Calculated properties

DD-PBE0 on HSE06 geometries gives a nearest-neighbor Vac_C–O_C pair in 4H-silicon carbide (4H polytype, charge -1, spin 1/2, on the hexagonal site of C and the quasi-cubic site of C, about Cs symmetry, nucleus: Si with 2 C at 2.19 to 2.20 Å and 3 Si at 2.30 to 2.42 Å, with the most spin) (remark: the isotropic part lacks core polarization) a ²⁹Si isotropic hyperfine coupling constant of -723 MHz and an A_dip(²⁹Si) (A∥ = A_iso + 2A_dip) of -6.37 MHz.

PBEsol on HSE06 geometries gives Ge on Si's site next to interstitial Si in diamond cubic Si [Fd-3m] (charge -1, spin 1/2, about Cs symmetry, nucleus: Si with 4 Si at 2.35 to 2.36 Å, 4.33 Å from the atom with the most spin, mean of 2 alike) (remark: probably depends on the cell's size; sensitive to the k-mesh; the isotropic part lacks core polarization) a ²⁹Si isotropic hyperfine coupling constant of -74.3 MHz and an A_dip(²⁹Si) (A∥ = A_iso + 2A_dip) of -1.43 MHz.

DD-PBE0 on HSE06 geometries predicts that a nearest-neighbor C_N–Al_Si pair in beta-silicon nitride [P6_3/m, No. 176] (charge +1, spin 1/2, on the N site with 3 Si at a mean 1.73 Å, about C1 symmetry, nucleus: Si with 4 N at 1.70 to 1.90 Å, 2.72 Å from the atom with the most spin) (remark: the isotropic part lacks core polarization) has a ²⁹Si isotropic hyperfine coupling constant of -15.2 MHz and an A_dip(²⁹Si) (A∥ = A_iso + 2A_dip) of -1.95 MHz.

DFT-HSE06 predicts that a nearest-neighbor Cu_i–C_Si pair in quartz (silicon dioxide) [P3_221, No. 154] (charge 0, spin 1/2, about C2 symmetry, nucleus: Si with 4 O at 1.58 to 1.63 Å, 3.09 Å from the atom with the most spin, mean of 2 alike) (remark: the isotropic part lacks core polarization) has a ²⁹Si isotropic hyperfine coupling constant of 0.41 MHz and an A_dip(²⁹Si) (A∥ = A_iso + 2A_dip) of -0.85 MHz.

PBEsol on HSE06 geometries gives F on O's site in HfSiO4 [I41/amd] (charge 0, spin 1/2, about Cs symmetry, nucleus: Si with 4 O at 1.64 to 1.66 Å and 1 Si at 2.66 Å, 2.66 Å from the atom with the most spin) (remark: this charge is never the stable one; the isotropic part lacks core polarization) a ²⁹Si isotropic hyperfine coupling constant of -13.5 MHz and an A_dip(²⁹Si) (A∥ = A_iso + 2A_dip) of -7.16 MHz.

r2SCAN on HSE06 geometries gives a nearest-neighbor Vac_Si–B_Si pair in zinc-blende Si0.5Ge0.5 (an ordered alloy, charge -1, spin 1, about Cs symmetry, nucleus: Si with 4 Ge at 2.40 to 2.43 Å, 5.74 Å from the atom with the most spin, mean of 2 alike) (remark: the isotropic part lacks core polarization) a ²⁹Si isotropic hyperfine coupling constant of -15.5 MHz and an A_dip(²⁹Si) (A∥ = A_iso + 2A_dip) of -3.13 MHz.